Within HSE12s, Au2MgZnAs2 (P-4m2) is found to have a calculated band gap of 0.00 eV. rhombohedral Cd3MgS2Se2 (#160) was studied in HSEsol, where its calculated band gap equals 0.86 eV. D019 Ir3Mo (biaxial ε_∥ = +2.4%, (11-20) plane) was studied in DFT-r2SCAN, where its calculated band gap equals 0.00 eV. trigonal HfSi4C5 (#156) was studied in DFT-PBEsol, where its calculated band gap equals 1.14 eV. monoclinic Mg6S5Te (#8) was studied in GLLB-SC, where its calculated band gap equals 3.77 eV. AgZnCl3 (Cmc21) was studied in RS-DDH, where its calculated band gap equals 5.00 eV. orthorhombic Co5Nb (#65) was studied in HISS, where its calculated band gap equals 0.00 eV. Within DFT-HSE06, hexagonal ZnNb4GeC2 (#187) is found to have a calculated band gap of 0.00 eV. Rb2K2Sr3CaBi4 (Fmm2) (on the lattice of Rb2K2Sr3CaSb4) was studied in DD-r2SCANH, where its calculated band gap equals 1.86 eV. Within r2SCAN+D3(BJ), Sn5GeAs6 (Cm) is found to have a calculated band gap of 0.35 eV. LuWN3 (P21/m) was studied in DD-RSH-CAM, where its calculated band gap equals 2.42 eV. Within DFT-PBEsol, tetragonal Lu2Ba2O5 (#123) (pressure: 8 GPa) is found to have a calculated band gap of 1.84 eV.